DFT results

vacuum-separated HfO2 (010) slab containing 6 cation planes and constructed from the non-centrosymmetric orthorhombic structure (space group Pca2_1), polar axis c, 2×1 cell, bare, doped with 1 Al for Hf and 1 interstitial H per 53 Å² cell, dopants in the outermost cation layer at the face with the higher vacuum level before doping by LDA on r²SCAN+rVV10 geometries (remark: not checked against measurements) => Al solution energy with α-Al2O3 and H2O as reactants and monoclinic HfO2 as product -1.097 eV per Al, change in the vacuum-level step ΔE_vac due to doping (high-E_vac minus low-E_vac surface, labeled before doping) -0.94 eV
freestanding anatase-phase (I41/amd) TiO2 nanosheet with (101) faces and 6 cation layers, 2×1 cell, bare, 2 Al on Ti sites and 1 O vacancy per 39 Å² cell, dopants in the outermost cation layer by LDA on r²SCAN+rVV10 geometries (remark: not checked against measurements) => solution energy (taking up corundum and giving off rutile TiO2) 0.839 eV per Al, vacuum-level step change ΔΔE_vac (doped minus undoped, dopant side minus opposite side) -0.49 eV
a free-standing (111) film of 6 cation layers cut from monoclinic (P21/c) ZrO2, bare, doped with 1 Al for Zr and 1 interstitial H per 49 Å² cell, dopants in the second cation layer by r²SCAN on r²SCAN+rVV10 geometries (remark: not checked against measurements) => Al solution energy with α-Al2O3 and H2O as reactants and monoclinic ZrO2 as product 0.742 eV per Al, vacuum-level step change ΔΔE_vac (doped minus undoped, dopant side minus opposite side) 0.24 eV